First-principles data

| Crystal | Symmetry | Theory | Result |
|---|---|---|---|
| Zr2FeAu | P4/mmm | DFT (r2SCAN) | N(EF) including spin-orbit coupling 0.71 per eV per atom |
| nickel gallium selenide Ni6GaSe2 | I4mm | DFT (r2SCAN) | inverse volume compressibility 131 GPa |
| Cu-Ag compound Cu6Ag | I4/mmm | DFT (r2SCAN) | plasma energy ħω_p 8.47 eV; RMS Fermi velocity 11.0 ×10⁵ m/s; figure of merit ρ0λ 7.75 ×10⁻¹⁶ Ω m²; smallest intraband plasma frequency 8.22 eV; Drude plasma energy (maximum over directions) 8.95 eV; ρλ along the most favorable axis 7.55 ×10⁻¹⁶ Ω m² |
| AcBiCr2O6 | R3 | r²SCAN+U | net magnetization 0.00 Bohr magnetons per atom |
| silver tin chloride Ag2SnCl4 | I41/amd | r²SCAN+rVV10 | electron occupation of the 4d subshell per silver atom 9.9; VBM-referenced center of mass of the occupied Ag 4d partial DOS -1.99 eV; electron occupation of the 5s subshell per tin atom 2.0; VBM-referenced center of mass of the occupied Sn 5s partial DOS -4.85 eV; electron occupation of the 5p subshell per tin atom 1.3; electron occupation of the 3p subshell per chlorine atom 5.5 |
| copper nickel rhodium oxide CuNiRhO4 | Imma | r²SCAN+U | Cu 3d PDOS at EF (states/eV/Cu atom) 0.35; Ni 3d PDOS at EF (states/eV/Ni atom) 0.098; Rh 4d PDOS at EF (states/eV/Rh atom) 0.78; O 2p PDOS at EF (states/eV/O atom) 0.21 |
| Y-Mg-Ag compound YMg3Ag4 | P4/mmm | DFT (r2SCAN) | stiffness coefficient c11 119 GPa; stiffness coefficient c12 28.8 GPa; stiffness coefficient c13 58.5 GPa; stiffness coefficient c33 92.5 GPa; stiffness coefficient c44 37.7 GPa; stiffness coefficient c66 18.4 GPa |
| cesium bismuth aluminum oxide Cs2Bi2Al2O7 | P-3m1 | DFT (r2SCAN) | mean atoms-in-molecules (AIM) basin volume for Cs 33.7 Å³; mean atoms-in-molecules (AIM) basin volume for Bi 28.0 Å³; mean atoms-in-molecules (AIM) basin volume for Al 3.6 Å³; mean atoms-in-molecules (AIM) basin volume for O 18.3 Å³ |
| La8MgHf4O20 | Pm | hybrid DFT (HSE06) | calculated Eg^dir 1.51 eV; calculated band gap including spin-orbit coupling 1.50 eV; calculated minimum direct band gap with spin-orbit coupling 1.50 eV |
| Pd-Cu compound Pd3Cu | I4/mmm | DFT (r2SCAN) | main component Vzz of the EFG tensor at Cu 0.63 ×10²¹ V/m²; EFG asymmetry parameter η at the Cu site 0.00; unsigned quadrupole coupling constant (QCC) of Cu 3.37 MHz; highest ν_NQR(Cu) 1.69 MHz |
| thallium strontium tin oxide Tl2SrSnO6 | R3 | DFT (r2SCAN) | in-plane (ab) hole effective mass 8.1 m_e; effective mass of holes in the c direction 8.4 m_e |
| Sr-Pd-Ga compound SrPd2Ga2 | P4/nmm | DFT (r2SCAN) | compression modulus 87 GPa |